Computed values

At the RPBE level, WMoRu6 (space group P-6m2) (+2% uniaxial strain along [0001]) shows a theoretical energy gap of 0.00 eV.